Computed values

When C on O's site next to Si on Zr's site in monoclinic ZrO2 (space group P21/c) (charge +3, spin 1/2, on the O site with 3 Zr at a mean 2.09 Å, about C1 symmetry, nucleus: Zr with 6 O at 2.02 to 2.26 Å and 1 C at 2.73 Å, 2.73 Å from the atom with the most spin) is calculated with PBEsol on HSE06 geometries (remark: the isotropic part lacks core polarization), the ⁹¹Zr anisotropic hyperfine coupling constant b (A∥ = a + 2b) is -5.95 MHz.